initially bare MgO(100), with O replaced by 2 Cl at 0.7 per nm², recoil ejection of MgCl from the surface, MgCl (bridging ligands included) given a 15.18 eV kick normal to and out of the surface, 4 Mg-O and 3 Cl-Mg bonds to the surface, Mg lying 2.45 Å below the top atom, 1.41 nm² lateral cell, 0 K, one MD run by r2SCAN molecular dynamics => force on the MgCl group directed back towards the surface at 7.74 fs 2.81 eV/Å, force on the MgCl group directed back towards the surface at 15.67 fs 4.03 eV/Å, force on the MgCl group directed back towards the surface at 23.95 fs 4.29 eV/Å, force on the MgCl group directed back towards the surface at 32.64 fs 4.03 eV/Å, force on the MgCl group directed back towards the surface at 43.32 fs 3.62 eV/Å, force on the MgCl group directed back towards the surface at 54.63 fs 3.22 eV/Å
Bi at the Σ13 (510)[001] symmetric tilt grain boundary in bcc Mo, one solute atom per 0.76 nm² by RPBE (remark: the same calculation in r2SCAN missed its lab check) => E_seg,min (from a bulk Mo substitutional site, negative if bound) -1.90 eV
OH/H-terminated Si(100)-(2×1) (one of each per dimer, all OH on the same side of the dimer row), Al atom (bonded to C and 2 Cl, and to O of the surface) of intact adsorbed AlMeCl2, at a coverage of 0.85/nm² by r2SCAN ΔSCF on r2SCAN+rVV10 geometries (remark: its lab check passed, but had no case like this; the surface is metastable, as it has a lower form; its calibration, in a metal, may not carry over) => EB(Al 2p3/2) (adsorbate-free surface E_vac = 0, calibrated to one experimental line) 78.87 eV
hydrogen-terminated germanium (110) with one Ge-H bond per top-layer atom, etch step (*Ge)(*GeH)2Ge(OH) + H2O(g) + NH3(g) → (*Ge)(*GeH)Ge(OH)2 + *GeH2 + NH3(g) (H2O breaking the Ge-Ge chain bond, with NH3 as the proton's relay), cell area 1.36 nm² by rev-vdW-DF2//r2SCAN+rVV10 (remark: r2SCAN+rVV10 missed its lab check on barriers) => Ea (from the adsorbed state) 1.94 eV, ETS (relative to separated reactants) 1.11 eV, transition-state energy relative to the adsorbed products 0.32 eV
aniline adsorbed on hydroxylated α-Al2O3(0001), with 5.1 terminal OH and 5.1 bridging OH per nm², coverage 0.73 per nm², reacted: C6H8N (with H from the surface, unbound) by rev-vdW-DF2//r2SCAN+rVV10 (remark: not checked against measurements; other products may be lower) => adsorption energy with surface reaction, referenced to the gas-phase molecule (exothermic negative) -1.69 eV
a-In-Zn-O (cation ratio In:Zn = 2:1), O atom (bonded to 4 In at 2.05 to 2.23 Å), undefected host, quenched structure no. 8 by HSE06 on r2SCAN geometries (remark: such values missed their lab check; a learned potential made the glass; the sign means little, as η is near 1) => C_Q (e²qQ/h) of ¹⁷O 1.95 MHz
aluminum nitride, pair made of a Hf substitutional on Al and H at an interstitial site, charge -1, spin 1/2, about C1 symmetry, nucleus: Al with 4 N at 1.87 to 1.92 Å, 2.97 Å from the atom with the most spin by PBEsol on HSE06 geometries (remark: the isotropic part lacks core polarization) => ²⁷Al isotropic hyperfine coupling constant 23.8 MHz, axial part b of the aluminum-27 hyperfine interaction (A∥ = A_iso + 2b) 6.91 MHz
zinc blende BeO, stress-free by r2SCAN+rVV10 => unit-cell volume per cation site 13.62 Å^3
4H-silicon carbide, pair made of a Cl substitutional on C and a Mg substitutional on Si, 4H polytype, charge +1, Cs symmetry, local vibrational mode: the only one, mostly of atoms other than the defect's Mg by HSE06 at r2SCAN's lattice (remark: the structure may be metastable in r2SCAN; may lie within the host's longitudinal optical band) => ν_harm 976 cm^-1
bare Al(111) surface, ordered monolayer of the phosphonic acid C12H11O3P (R-PO(OH)2 → RPO3H* + ½ H2, R = biphenyl-4-yl), molecular coverage 4.15 nm⁻², 2 per periodic cell by rev-vdW-DF2 (remark: a proton has passed between the heads, so the equation gives their average form) => mean count of surface attachment bonds 2 per molecule, average O(molecule)–Al(surface) bond distance 1.93 angstrom
bare (010) face of beta-Ga2O3, C atom (bonded to 2 O and C, and to O of the surface) of intact adsorbed acetic acid, at a coverage of 0.73/nm² by r2SCAN on r2SCAN+rVV10 geometries (remark: the surface is metastable, as it has a lower form; at best metastable, as a reacted form is lower; a bond of the surface opens) => ground-state q_Bader(C) 1.55 e, Q_Bader of C (final state, incl. core-hole charge) 0.41 e, increase in the adsorbate's Bader electron population with the core hole (an overestimate of the charge transfer) 0.66
Mo segregated to the coincidence interface between Cu(111) and N-terminated wurtzite AlN(000-1), most favorable segregation site, 1 solute per 0.72 nm², supercell with 13:9 surface cells, rotation angle 13.9°, in-plane strains in AlN of -2.2% and -2.2% by r²SCAN (remark: an idealized interface, with no sites tried inside the AlN) => distance from the Mo solute to the nearest N atom 2.24 angstrom, distance from the Mo solute to the nearest Cu atom 2.55 angstrom, distance from the Mo solute to the nearest Al atom 2.83 angstrom, Bader charge on the Mo solute atom 1.16 e, m_Hirshfeld of the Mo solute 1.81 μ_B, Mo solute Voronoi volume 13.2 Å^3
monoclinic zirconium dioxide (space group P2_1/c), pair made of a Ca substitutional on Zr and a missing O atom, charge -1, spin 1/2, on the O site with 3 Zr at a mean 2.09 Å, about C1 symmetry, nucleus: Zr with 7 O at 2.06 to 2.27 Å, 3.4 Å from the atom with the most spin by r2SCAN on HSE06 geometries (remark: not checked against measurements) => CQ(⁹¹Zr) -26.2 MHz
amorphous SiO2 with a surface OH density of 4.1 nm⁻², gain peak (mostly the O-H stretch of hydrogen-bonded OH bonded to Hf and Si) in the infrared difference spectrum (after less before, reacting groups only, field normal to the surface, 20 cm-1 line width) of the step O-H* + (O)2Hf(NEtMe)2* → (O)3Hf(NEtMe)* + HNEtMe (earlier: Hf(NEtMe)4 binds at O-H and loses NEtMe as HNEtMe, then the grafted group loses NEtMe as HNEtMe to another O-H), 1.5 nm² surface cell by r2SCAN+rVV10 (remark: not checked against measurements; one small patch, and a learned potential made the glass; the product may have lower forms) => increase in infrared intensity per cell (equivalent single line of the same height) 5.8 km/mol
Se-doped layered hexagonal ZnO, held flat, with Se on 8.33% of anion sites, variable-cell relaxation to zero stress, Zn48O44Se4 supercell by LDA (remark: not checked against measurements) => unit-cell dimension a 3.412 angstrom, lattice parameter c 4.634 angstrom
amorphous In-Ga-Zn oxide (In:Ga:Zn = 3:1:2), O atom (bonded to 1 In and 3 Zn; 3.57 Å from the defect) at interstitial H (charge +1; as a hydroxyl; nearest metals In at 2.4 Å, In at 2.4 Å, Ga at 2.4 Å, Zn at 2.6 Å and Zn at 3.2 Å) by r²SCAN (remark: such values missed their lab check; a learned potential made the glass) => C_Q (e²qQ/h) of ¹⁷O -2.72 MHz, asymmetry parameter η of the electric field gradient tensor 0.66
amorphous InGaZnO4 cooled from the melt at 3 K/ps, O atom (bonded to 1 In and 3 Zn; 2.66 Å from the defect) at interstitial H (charge +1; as a hydroxyl; nearest metals Ga at 2.4 Å, Zn at 2.5 Å, In at 2.6 Å, In at 3.1 Å and Zn at 3.1 Å) by HSE06 on r2SCAN geometries (remark: such values missed their lab check; a learned potential made the glass) => C_Q (e²qQ/h) of ¹⁷O 3.28 MHz
SiO2/Si(001) interface, Si dangling bond (backed by three Si, a centre of the Pb family) near the interface, 0.9 Å into the Si from interface 1, total charge 0, reaction: Si-H + HF → Si-F + H2 by r2SCAN+rVV10 (remark: one path at one site in one model; not checked against measurements) => initial-state energy EIS referenced to the isolated neutral passivated dangling bond and HF(g) -0.19 eV, saddle-point energy measured from the neutral passivated site and a gas-phase HF molecule at infinite separation 1.23 eV, product-state energy referenced to the isolated neutral passivated defect and gaseous HF -1.00 eV, reaction energy from isolated reactants to isolated products -1.00 eV
Si vacancy with added 4 H near the interface of pseudomorphic Si0.75Ge0.25 on Si(001), located in Si0.75Ge0.25, interface 1 at a distance of 3.4 Å by r²SCAN (remark: one site in one model; not checked against measurements) => binding energy (positive if bound) relative to 4 separate atoms of interstitial H 8.3 Å into the Si0.75Ge0.25 (Fermi level at mid-gap of Si0.75Ge0.25) 8.39 eV, binding energy (positive if bound) relative to 4 separate atoms of interstitial H 8.3 Å into the Si0.75Ge0.25 (Fermi level at the CBM of Si0.75Ge0.25) 6.68 eV
Ru_3 on clean rutile TiO2(110), lowest-energy geometry found, no chemical reaction with the support by GGA-PBEsol (remark: the same calculation in r2SCAN+rVV10 missed its lab check; the intact adatom is only metastable; depends on the slab's thickness) => energy released per atom when isolated adatoms aggregate into the cluster (positive if exothermic) 1.11 eV, energy required to detach a single atom from the cluster onto the bare surface as an isolated adatom 1.30 eV
PtSSe(S-Pt-Se)/HfS2 on sliding AbC AcB → AbC BaC, PtSSe on top and its atoms listed from the bottom, stacking listed bottom to top, anions in uppercase, layers strained to a common in-plane lattice constant by HSE06-D3(BJ) on r2SCAN+rVV10 geometries (remark: not checked against measurements) => change in the electrostatic potential rise from the vacuum below to the vacuum above -93.5 mV, magnitude of ΔP_2D/2 on switching (out-of-plane dipole per unit area) 0.414 pC/m
hexagonal vanadium disilicide (space group P6_222), free-standing (10-11) slab, 0.41 nm thick,, atomic layers: 9, termination: Si on both faces, as-cut spacing to next Si layer: 0.60 Å, temperature: 300 K, transport direction: [1-210] by r²SCAN (remark: not checked against measurements; magnetic here, unlike the bulk, perhaps spuriously) => ballistic conductance per unit width G/W 2.28 G₀/nm, Sharvin conductance per unit cross section GSh/A 0.433 ×10¹⁵ S/m², bulk-normalized ballistic conductance per area 1.06, conductivity normalised by its bulk value at the same constant τ 1.52, percentage of ballistic conductance carried by majority-spin electrons 41 %
the reaction Al(dmap)I2* → Al(dmap)I* + I* on Al/Ni-terminated NiAl(110), dmap: 1-dimethylamino-2-propoxide by r2SCAN+rVV10//rev-vdW-DF2 (remark: the same calculation in rev-vdW-DF2 missed its lab check; the barrier may be too low, as DFT didn't follow the whole path) => ETS relative to the gas-phase reactant -1.87 eV
amorphous In-Ga-Zn oxide (In:Ga:Zn = 1:3:6), In atom (bonded to 5 O; 3.86 Å from the defect) at interstitial H (charge +1; as a hydroxyl; nearest metals Zn at 2.4 Å, Zn at 2.4 Å, Zn at 2.6 Å, Ga at 2.8 Å and Zn at 2.8 Å) by r²SCAN (remark: such values missed their lab check, which had only other elements; a learned potential made the glass; includes a lasting rearrangement of the glass) => ¹¹⁵In C_Q 317 MHz, asymmetry parameter η of the electric field gradient tensor 0.35